compound	space group	case	method	remark	²⁹Si Fermi contact term [MHz]	anisotropic part b of the silicon-29 hyperfine interaction (where A∥ = a + 2b) [MHz]
zinc-blende SiGe	F-43m	vacancy of Ge next to a vacancy of Si, an ordered alloy, charge +1, spin 1/2, about Cs symmetry, nucleus: Si with 4 Ge at 2.40 Å, 11.8 Å from the atom with the most spin	PBEsol on HSE06 geometries	rough, as it's sensitive to the k-mesh; the isotropic part lacks core polarization	-12.6	-0.81
diamond cubic silicon	Fd-3m, cubic	defect pair of S on a lattice site and S on a lattice site (SSi–SSi), charge +1, spin 1/2, about D3d symmetry, nucleus: Si with 4 Si at 2.35 to 2.37 Å, 2.36 Å from the atom with the most spin, mean of 12 alike	HSE06	probably depends on the cell's size; sensitive to the k-mesh; the isotropic part lacks core polarization	3.27	-0.33
zinc-blende GaP	F-43m	Si on Ga's site next to a vacancy of P, charge +1, spin 1/2, about Cs symmetry, nucleus: Si with 3 P at 2.29 Å, part of the defect and with the most spin	r2SCAN on HSE06 geometries	this charge is never the stable one; the isotropic part lacks core polarization	-639	-37.6
ZrSiO4 (zirconium silicate)	I4_1/amd, tetragonal	defect pair of an Al atom occupying a Si lattice site and an interstitial H atom (Al_Si–H_i), charge +1, spin 1/2, about C1 symmetry, nucleus: Si with 4 O at 1.62 to 1.63 Å, 3.44 Å from the atom with the most spin	r2SCAN on HSE06 geometries	the isotropic part lacks core polarization	3.38	-0.30
sinoite (disilicon dinitride oxide)	-	defect pair of a B atom occupying a Si lattice site and antisite N on the O sublattice (BSi–NO), charge +1, spin 1/2, about C1 symmetry, nucleus: Si with 1 O at 1.60 Å and 3 N at 1.69 to 1.83 Å, 2.74 Å from the atom with the most spin	HSE06	the isotropic part lacks core polarization	-31.5	-3.45
3C-silicon carbide	-	Mn atom occupying a Si lattice site (MnSi), 3C polytype, charge +1, spin 1, about Td symmetry, nucleus: Si with 4 C at 1.88 to 1.89 Å, 4.36 Å from the atom with the most spin, mean of 6 alike	PBEsol on HSE06 geometries	may be spin-contaminated; the isotropic part lacks core polarization	-0.53	-0.21
beta-Si3N4	P63/m	Tc on Si's site, charge +2, spin 1/2, about Cs symmetry, nucleus: Si with 4 N at 1.70 to 1.81 Å, 3.09 Å from the atom with the most spin, mean of 2 alike	DD-PBE0 on HSE06 geometries	the isotropic part lacks core polarization	-19.5	-1.78
zircon-type hafnium silicate	-	defect pair of a Ti atom occupying a Hf lattice site and a missing Hf atom (TiHf–VHf), charge -1, spin 1/2, about C1 symmetry, nucleus: Si with 4 O at 1.61 to 1.69 Å, 1.69 Å from the atom with the most spin	PBEsol on HSE06 geometries	this charge is never the stable one; the isotropic part lacks core polarization	27.2	-0.74
low quartz (silica)	-	defect pair of a Zr atom occupying a Si lattice site and an O self-interstitial (Zr_Si–O_i), charge -1, spin 1/2, about C1 symmetry, nucleus: Si with 4 O at 1.59 to 1.63 Å, 2.92 Å from the atom with the most spin	DD-PBE0 on HSE06 geometries	the isotropic part lacks core polarization	1.25	-0.46